With r2SCAN, we obtain for Cr on Al's site in α-AlF3 (R-3c) a unpaired electrons (charge +2) of 1, a unpaired electrons (charge +1) of 2, a unpaired electrons (charge 0) of 3, a unpaired electrons (charge -1) of 4, a local moment on the Cr atom (charge +2, in its PAW sphere) of 1.07 μB and a local moment on the Cr atom (charge +1, in its PAW sphere) of 1.83 μB.
Calculations on phosphorus at an interstitial site (P<sub>i</sub>) in wurtzite zinc(II) oxide (P6<sub>3</sub>mc) with r2SCAN (remark: a lower state may be missing; the spin is unsure; the guest may have taken a host atom's site) yield a unpaired electrons (charge +5) of 0.0, a unpaired electrons (charge +4) of 1 and a local moment on the P atom (charge +4, in its PAW sphere) of 0.00 μB.
With r2SCAN, we obtain for P on Ca's site in CaF2 (Fm-3m) (remark: a lower state may be missing) a unpaired electrons (charge -5) of 0.0.
Calculations on arsenic at an interstitial site (As<sub>i</sub>) in tetraboron carbide (Cm) with r2SCAN (remark: the spin is unsure; a lower state may be missing) yield a unpaired electrons (charge -1) of 0.0 and a unpaired electrons (charge -3) of 0.0.
With r2SCAN, we obtain for carbon substituting for hafnium (C<sub>Hf</sub>) in hafnium zirconate (Cmmm) a unpaired electrons (charge +4) of 0.0, a unpaired electrons (charge +1) of 1, a unpaired electrons (charge 0) of 0.0 and a unpaired electrons (charge -2) of 0.0.
Calculations on potassium substituting for indium (K<sub>In</sub>) in bixbyite indium sesquioxide (on the 8a site with 6 O neighbours at a mean 2.18 Å) with r2SCAN (remark: the spin is unsure) yield a unpaired electrons (charge 0) of 2, a unpaired electrons (charge -1) of 1 and a unpaired electrons (charge -2) of 0.0.
With r2SCAN, we obtain for yttrium substituting for titanium (Y<sub>Ti</sub>) in cubic strontium titanium oxide a unpaired electrons (charge 0) of 1 and a unpaired electrons (charge -1) of 0.0.
Calculations on vanadium substituting for carbon in 3C-carborundum with r2SCAN yield a unpaired electrons (charge +3) of 0.0, a unpaired electrons (charge +2) of 1, a unpaired electrons (charge +1) of 2, a unpaired electrons (charge 0) of 3, a local moment on the V atom (charge +2, in its PAW sphere) of 0.62 μB and a local moment on the V atom (charge +1, in its PAW sphere) of 1.18 μB.